{"compound": "BaLu2Se4", "space_group": "Fd-3m", "method": "r2SCAN+D3(BJ)-ATM", "direction-averaged hole mass mh (harmonic mean) [m₀]": 0.812}
{"compound": "Ag2AuTeSe3Br", "space_group": "Cm", "method": "TASK", "remark": "doubtful", "direction-averaged hole mass mh (harmonic mean) [m₀]": 0.334}
{"compound": "AsGa3P2", "space_group": "Pmn2_1", "method": "PET-OMAD-S (machine-learned potential)", "compression modulus [GPa]": 73}
{"compound": "As2BaMg2", "space_group": "Fddd", "system": "in the unit cell of BaMg2P2", "method": "HSE", "calculated band gap [eV]": 1.40}